Calculated properties

Compound, System, Method, Remark, Ground-state partial charge on O from Bader analysis [e], "Final-state partial charge on O from Bader analysis, including the charge of the core hole [e]", Extra electrons in the adsorbate's Bader volumes with the core hole relative to the ground state (overestimate of charge transfer)
"dried amorphous SiO2, with strained, exposed Si and 1.4 free OH per nm²", "O atom (bonded to S, and to Si of the surface) of intact adsorbed MeSO3H, coverage 0.69 per nm²", r2SCAN on r2SCAN+rVV10 geometries, "one small patch, and a learned potential made the glass; the surface is metastable, as it has a lower form; at best metastable, as a reacted form is lower", -1.42, -0.81, 0.14